Simulation summary

| crystal | space group | system | theory | remark | result | lab value |
|---|---|---|---|---|---|---|
| CaAl2HfO6 | P4/mmm | - | r2SCAN+rVV10 | doubtful | hole eff. mass (directional harmonic avg.) 0.821 m0 | - |
| CdHgZn3S5 | R3m | -0.8% biaxial strain in the (0001) plane | DFT (PBEsol) | - | hole eff. mass (directional harmonic avg.) 0.336 m0; ΔE vs. the undeformed cell 1.188 meV/atom; ⟨σ∥⟩ (tension positive) -0.958 GPa | - |
| Mn2P2S3Se3 | No. 8 | - | rev-vdW-DF2 | doubtful | hole eff. mass (directional harmonic avg.) 1.284 m0 | - |
| hafnium titanate (HfTiO4) | No. 166 | at 15 gigapascals | DFT (PBEsol) | - | hole eff. mass (directional harmonic avg.) 0.641 m0 | - |
| 8H-SiC | P63mc | - | DFT (PBEsol) | - | hole eff. mass (directional harmonic avg.) 0.621 m0 | SiC (α, hexagonal, P63mc): hole mass = 1 m_e |
| Te2V2O9 | Fdd2 | +1.5% biaxial strain in the (001) plane | DFT (PBEsol) | doubtful | hole eff. mass (directional harmonic avg.) 2.699 m0 | - |
| SnHfTe4 | No. 82 | - | optB88-vdW | doubtful: the gap is so narrow that the bands may be inverted | hole eff. mass (directional harmonic avg.) 0.489 m0 | - |
| Mn2Ca3O7 | No. 63 | -1.2% strain applied along the [001] axis | DFT (PBE) | - | hole eff. mass (directional harmonic avg.) 2.286 m0; maximum site-projected spin moment 2.397 Bohr magnetons; ΔE vs. the undeformed cell 1.122 meV/atom; uniaxial tensile stress (negative in compression) -2.639 GPa | - |
| SnGeSi2O8 | No. 44 | under biaxial strain of -1% in the (010) plane | BLYP | - | hole eff. mass (directional harmonic avg.) 1.416 m0 | - |
| arsenous iodide (AsI3) | No. 148 | - | r2SCAN+D3(BJ) | doubtful | hole eff. mass (directional harmonic avg.) 1.335 m0 | - |
| α-sodium aluminum dioxide | No. 166 | -0.5% strain applied along the [1-100] axis | PBE+D3 | doubtful | hole eff. mass (directional harmonic avg.) 1.050 m0 | - |
| SnSiO4 | No. 82 | +1% (110) biaxial strain, out-of-plane dimension fixed | DFT (PBEsol) | doubtful | hole eff. mass (directional harmonic avg.) 4.870 m0 | - |
| AgTa3O8 | Pmmn | - | DFT (PBE) | doubtful | hole eff. mass (directional harmonic avg.) 3.479 m0 | - |
| AlInO3 | No. 160 | - | PBE+D3(BJ) | doubtful | hole eff. mass (directional harmonic avg.) 1.516 m0 | - |
| LiAuClI | Pmm2 | - | PBE+D3(BJ) | - | hole eff. mass (directional harmonic avg.) 0.479 m0 | - |
| InSc4N5 | No. 87 | - | DFT (r2SCAN) | - | hole eff. mass (directional harmonic avg.) 0.452 m0 | - |
| Zr2PbBaO6 | No. 123 | -4.5% strain applied along the [110] axis | DFT (LDA) | doubtful | hole eff. mass (directional harmonic avg.) 1.408 m0; ΔE vs. the undeformed cell 21.39 meV/atom | - |
| Pb2P2S7 | C2 | +0.5% uniaxial strain along [001] | DFT (PBEsol) | - | hole eff. mass (directional harmonic avg.) 1.177 m0; ΔE vs. the undeformed cell 0.040 meV/atom; uniaxial tensile stress (negative in compression) 0.117 GPa | - |
| Ga4InN5 | No. 160 | - | DFT (PBEsol) | - | hole eff. mass (directional harmonic avg.) 0.427 m0 | - |
| Sn5MgO6 | No. 8 | uniaxial ε_[010] = +2.4%, ε⊥ = 0 | DFT (PBE) | - | hole eff. mass (directional harmonic avg.) 1.165 m0; ΔE vs. the undeformed cell 4.658 meV/atom; uniaxial tensile stress (negative in compression) 3.514 GPa | - |
| Al2PSb | No. 156 | -1% strain applied along the [11-20] axis | DFT (PBEsol) | doubtful: the gap is so narrow that the bands may be inverted | hole eff. mass (directional harmonic avg.) 0.268 m0 | - |
| NaBiHf2O6 | P4mm | - | DFT (PBE) | doubtful | hole eff. mass (directional harmonic avg.) 1.878 m0 | - |
| Mo4S3Te5 | No. 8 | - | DFT (LDA) | - | hole eff. mass (directional harmonic avg.) 2.064 m0 | - |
| WSTe | Cm | -0.8% uniaxial strain along [100] | PBE+D3(BJ) | - | hole eff. mass (directional harmonic avg.) 1.038 m0; ΔE vs. the undeformed cell 0.195 meV/atom; uniaxial tensile stress (negative in compression) -0.370 GPa | - |
| YGaAl2N4 | C2/m | -0.5% uniaxial strain along [100] | DFT (r2SCAN) | - | hole eff. mass (directional harmonic avg.) 0.480 m0; ΔE vs. the undeformed cell 0.341 meV/atom; uniaxial tensile stress (negative in compression) -2.098 GPa | - |
| LuNaSSe | I41md | - | DFT (PBE) | - | hole eff. mass (directional harmonic avg.) 0.528 m0 | - |
| Al3GaP2As2 | No. 6 | uniaxial ε_[001] = +2.4%, ε⊥ = 0 | GLLB-SC | - | hole eff. mass (directional harmonic avg.) 0.297 m0 | - |
| Sn3GeO4 | No. 12 | - | rev-vdW-DF2 | - | hole eff. mass (directional harmonic avg.) 2.012 m0 | - |
| monoclinic AlNbO4 | C2/m | -0.5% uniaxial strain along [001] | DFT (PBEsol) | doubtful | hole eff. mass (directional harmonic avg.) 2.888 m0 | - |
| GeSi2N4 | No. 11 | under biaxial strain of +1.5% in the (001) plane | GFN1-xTB (tight binding) | - | hole eff. mass (directional harmonic avg.) 2.087 m0; ΔE vs. the undeformed cell 4.938 meV/atom; ⟨σ∥⟩ (tension positive) 4.412 GPa | - |
| Ga3AlP3As | Cm | +3% biaxial strain in the (001) plane | DFT (PBE) | - | hole eff. mass (directional harmonic avg.) 0.176 m0; ΔE vs. the undeformed cell 16.16 meV/atom; ⟨σ∥⟩ (tension positive) 3.957 GPa | - |
| scandium orthoaluminate (ScAlO3) | No. 146 | -1.5% (0001) biaxial strain, out-of-plane dimension fixed | DFT (LDA) | doubtful | hole eff. mass (directional harmonic avg.) 3.380 m0 | - |